Within DFT (r2SCAN), Zr3Ta2C5 (No. 12) is found to have a lattice parameter a of 5.629 Å, a b of 3.251 Å and a c lattice constant of 13.46 Å. Within r2SCAN+rVV10, a neutral sulfur monovacancy (site 2 of 3) in WNbS3Te (No. 156) (24-atom cell, from the pure elements) is found to have a formation energy of 4.07 eV. The (101) surface of RhPb2 (I4/mcm) (4.4 Å film) was studied in PET-OMat-S (machine-learned potential), where its γ_surf equals 0.56 J/m2. Within revPBE, TaN (P-62m) (remark: doubtful: it includes the strain energy of another functional's geometry) is found to have an E_f of -1.04 eV atom⁻¹. Experiment gives TaN (phase not stated) a formation enthalpy of -58.2 kcal/mol (298 K).